According to r²SCAN-D4//ωB97X-D3(BJ), the gas-phase reaction e + W(C6H6) → W⁺ + C6H6 + 2e (remark: not checked against measurements; a ground state's spin is unsure) has a thermodynamic energy threshold E_thr at 0 K of 9.70 eV.

At the ωB97M-V//ωB97X-D3(BJ) level, the gas-phase dissociative ionization e⁻ + AlHFCl → AlFCl⁺ + H + 2 e⁻ (remark: not checked against measurements) shows a thermodynamic energy threshold E_thr at 0 K of 11.77 eV.

According to PBE0-D3(BJ)//ωB97X-D3(BJ), the gas-phase dissociative ionization e⁻ + GaMe2(OiPr) → GaMe(OiPr)⁺ + CH3 + 2 e⁻ (remark: not checked against measurements) has a thermodynamic energy threshold E_thr at 0 K of 9.42 eV.

According to r²SCAN-D4//ωB97X-D3(BJ), electron-impact dissociative attachment of NiI2 gas forming NiI and I⁻ (remark: not checked against measurements) has a thermodynamic energy threshold E_thr at 0 K of 0.01 eV.

At the r²SCAN-D4//ωB97X-D3(BJ) level, the gas-phase ion-pair formation e⁻ + imidazole → C3H3N2⁺ (SMILES C1=CN=C[N]1) + H⁻ + e⁻ (remark: not checked against measurements) shows a thermodynamic energy threshold E_thr at 0 K of 13.16 eV.

At the B2GP-PLYP-D3(BJ)//ωB97X-D3(BJ) level, the dipolar dissociation (DD) channel e⁻ + SiCl4 → Cl⁻ + [SiCl3]⁺ + e⁻ (gas phase) (remark: not checked against measurements) shows a thermodynamic energy threshold E_thr at 0 K of 8.92 eV.

At the B2GP-PLYP-D3(BJ)//ωB97X-D3(BJ) level, the gas-phase dissociative ionization e⁻ + GeHMeCl → GeHCl⁺ + CH3 + 2 e⁻ (remark: not checked against measurements) shows a thermodynamic energy threshold E_thr at 0 K of 11.07 eV.

At the B2GP-PLYP-D3(BJ)//ωB97X-D3(BJ) level, the gas-phase dissociative electron attachment e⁻ + SiMe2(SH) → SiMe(SH)⁻ + CH3 (remark: not checked against measurements) shows a thermodynamic energy threshold E_thr at 0 K of 1.69 eV.

According to r²SCAN-D4//ωB97X-D3(BJ), the gas-phase dissociative electron attachment e⁻ + MoOCl(OMe) → MoO(OMe)⁻ + Cl (remark: not checked against measurements) has a thermodynamic energy threshold E_thr at 0 K of 3.63 eV.

According to PBE0-D3(BJ)//ωB97X-D3(BJ), the gas-phase dissociative electron attachment e⁻ + SiH2(OMe2) → SiH2⁻ + Me2O (remark: not checked against measurements) has a thermodynamic energy threshold E_thr at 0 K of -0.37 eV.

According to PBE0-D3(BJ)//ωB97X-D3(BJ), the gas-phase dissociative electron attachment e⁻ + MoO2Cl(OMe) → MoO2Cl⁻ + OCH3 (remark: not checked against measurements; a ground state's spin is unsure) has a thermodynamic energy threshold E_thr at 0 K of 1.58 eV.

According to B2GP-PLYP-D3(BJ)//ωB97X-D3(BJ), the ionizing collision of an electron with a free IrO2Cl2 molecule producing IrO2Cl + Cl⁺ + 2e (remark: not checked against measurements; spin-contaminated) has a thermodynamic energy threshold E_thr at 0 K of 13.79 eV.

At the CCSD(T)//ωB97X-D3(BJ) level, the gas-phase ion-pair formation e⁻ + SiMe3(NH2) → SiMe3⁺ + NH2⁻ + e⁻ (remark: not checked against measurements) shows a thermodynamic energy threshold E_thr at 0 K of 10.18 eV.

At the ωB97M-V//ωB97X-D3(BJ) level, the gas-phase dissociative ionization e⁻ + HMe-amd → CH3NHCNCH3 + CH3⁺ + 2 e⁻ (parent molecule: N,N'-dimethylacetamidine) shows a thermodynamic energy threshold E_thr at 0 K of 13.56 eV.

According to r²SCAN-D4//ωB97X-D3(BJ), dissociative electron attachment to gas-phase InH2(AsH3) producing InH2⁻ and AsH3 (remark: not checked against measurements) has a thermodynamic energy threshold E_thr at 0 K of -1.01 eV.

At the CCSD(T)//ωB97X-D3(BJ) level, the gas-phase dissociative electron attachment e⁻ + TiF2(NH2) → TiF(NH2) + F⁻ (remark: not checked against measurements) shows a thermodynamic energy threshold E_thr at 0 K of 3.30 eV.

According to B2GP-PLYP-D3(BJ)//ωB97X-D3(BJ), the gas-phase dissociative ionization e⁻ + Sn(tBu)(NMe2)3 → Sn(tBu)(NMe2)2⁺ + NMe2 + 2 e⁻ (remark: not checked against measurements) has a thermodynamic energy threshold E_thr at 0 K of 8.34 eV.

At the B2GP-PLYP-D3(BJ)//ωB97X-D3(BJ) level, the gas-phase dissociative ionization e⁻ + ZnH(hmds) → Zn(hmds)⁺ + H + 2 e⁻ (hmds: bis(trimethylsilyl)amido) (remark: not checked against measurements) shows a thermodynamic energy threshold E_thr at 0 K of 10.74 eV.

At the CCSD(T)//ωB97X-D3(BJ) level, the gas-phase dissociative ionization e⁻ + Ga(allyl)Me2 → Ga(allyl)Me⁺ + CH3 + 2 e⁻ (remark: not checked against measurements) shows a thermodynamic energy threshold E_thr at 0 K of 9.16 eV.

At the B2GP-PLYP-D3(BJ)//ωB97X-D3(BJ) level, the gas-phase dissociative electron attachment e⁻ + BCpCl2 → BCpCl⁻ + Cl (remark: not checked against measurements) shows a thermodynamic energy threshold E_thr at 0 K of 3.42 eV.

At the PBE0-D3(BJ)//ωB97X-D3(BJ) level, non-resonant production of the N⁺/B⁻ ion pair by electron impact on gaseous BN (parent molecule: boron mononitride) (remark: not checked against measurements) shows a thermodynamic energy threshold E_thr at 0 K of 18.95 eV.

At the r²SCAN-D4//ωB97X-D3(BJ) level, the gas-phase dissociative electron attachment e⁻ + Mo(NMe2)4 → Mo(NMe2)3 + NMe2⁻ (remark: not checked against measurements) shows a thermodynamic energy threshold E_thr at 0 K of 2.33 eV.

According to PBE0-D3(BJ)//ωB97X-D3(BJ), the gas-phase ion-pair formation e⁻ + GeMe3Br → GeMe2Br⁺ + CH3⁻ + e⁻ (remark: not checked against measurements) has a thermodynamic energy threshold E_thr at 0 K of 10.22 eV.

According to r²SCAN-D4//ωB97X-D3(BJ), the reaction La(OH)(g) + e⁻ → La(g) + OH⁺(g) + 2e⁻ (remark: not checked against measurements; an atom's spin-orbit lowering may be too small) has a thermodynamic energy threshold E_thr at 0 K of 18.19 eV.

At the PBE0-D3(BJ)//ωB97X-D3(BJ) level, the ionizing collision of an electron with a free ZrOCl molecule producing ZrCl + O⁺ + 2e (remark: not checked against measurements; a ground state's spin is unsure) shows a thermodynamic energy threshold E_thr at 0 K of 21.46 eV.

According to B2GP-PLYP-D3(BJ)//ωB97X-D3(BJ), the gas-phase ion-pair process e⁻ + In(SH)3 → In(SH)2⁺ + SH⁻ + e⁻ (remark: not checked against measurements) has a thermodynamic energy threshold E_thr at 0 K of 7.98 eV.

According to B2GP-PLYP-D3(BJ)//ωB97X-D3(BJ), the gas-phase reaction e + Ir(O2CH) → Ir⁺ + O2CH + 2e (remark: not checked against measurements; a ground state's spin is unsure) has a thermodynamic energy threshold E_thr at 0 K of 12.08 eV.

At the ωB97M-V//ωB97X-D3(BJ) level, the gas-phase dissociative ionization e⁻ + In(NEtMe)2 → In(NEtMe)⁺ + NEtMe + 2 e⁻ (remark: not checked against measurements) shows a thermodynamic energy threshold E_thr at 0 K of 7.43 eV.

At the PBE0-D3(BJ)//ωB97X-D3(BJ) level, the gas-phase dissociative electron attachment e⁻ + Hf(NMe2)2(OH) → Hf(NMe2)(OH)⁻ + NMe2 (remark: not checked against measurements) shows a thermodynamic energy threshold E_thr at 0 K of 3.53 eV.

According to r²SCAN-D4//ωB97X-D3(BJ), the gas-phase dissociative electron attachment e⁻ + ZrCl3(OEt) → ZrCl2(OEt) + Cl⁻ (remark: not checked against measurements) has a thermodynamic energy threshold E_thr at 0 K of 1.46 eV.

At the r²SCAN-D4//ωB97X-D3(BJ) level, the gas-phase dissociative ionization e⁻ + GaMe(SMe) → Ga(SMe)⁺ + CH3 + 2 e⁻ (remark: not checked against measurements) shows a thermodynamic energy threshold E_thr at 0 K of 9.48 eV.

At the PBE0-D3(BJ)//ωB97X-D3(BJ) level, the ionizing collision of an electron with a free NiHF molecule producing NiH + F⁺ + 2e (remark: not checked against measurements) shows a thermodynamic energy threshold E_thr at 0 K of 21.71 eV.